{"formula": "clean Si(001)-2×1", "case": "reaction BH3(g) → BH2* + H* (dissociative adsorption) at facing atoms of two dimer rows (bare Si and bare Si), 2.36 nm² cell", "xc": "HSE06-D3(BJ)//r2SCAN+rVV10", "remark": "not checked against measurements", "adsorption energy before reaction (negative if bound) [eV]": -1.35}